Task: estimate the PBEsol result for the neutral Ca self-interstitial (Ca_i) in CaPdRhGe2 (No. 119) (cell size N_atoms = 25).
Answer: mean density of states in a window of roughly ±0.4 eV centred on EF 0.439 states/eV per atom

Q: What does HSE06 give for Sr2Au (I4/mcm)?
A: The mean density of states in a window of roughly ±0.4 eV centred on EF is 0.635 states/eV per atom.

Q: What does AM05 give for Zn substituting for Co (site 3 of 4) in Rh3Co7 (P-6m2) (14.3% Zn)?
A: The mean density of states in a window of roughly ±0.4 eV centred on EF is 1.113 states/eV per atom, the near-EF spin polarization is -22.33 %, the total spin magnetic moment of the cell is 11.45 μB and the largest atomic spin magnetic moment is 1.770 μB.

Q: What does r²SCAN+SOC give for a neutral N vacancy (next to 1 Ca, 3 Y and 2 Zr) in CaY3Zr2N6 (C2/m) (36-atom cell)?
A: The mean density of states in a window of roughly ±0.4 eV centred on EF is 0.172 states/eV per atom.

Q: What does HSE06 give for Y9AgPd5Cu3 (No. 8) (distant pair)?
A: The mean density of states in a window of roughly ±0.4 eV centred on EF is 0.553 states/eV per atom.

Q: What does r2SCAN give for Mo substituting for Hf in HfTi5C3 (C2/m) (1 in 4)?
A: The mean density of states in a window of roughly ±0.4 eV centred on EF is 0.583 states/eV per atom.

Task: estimate the PBEsol result for Co-site Nb (NbCo) in Co3Si (No. 194) (1 of 18 replaced).
Answer: mean density of states in a window of roughly ±0.4 eV centred on EF 1.230 states/eV per atom

Q: What does HSE06 give for Pb substituting for Ag (11-fold site) in La2Ag3Cu2 (C2/m) (1 in 12)?
A: The mean density of states in a window of roughly ±0.4 eV centred on EF is 0.477 states/eV per atom.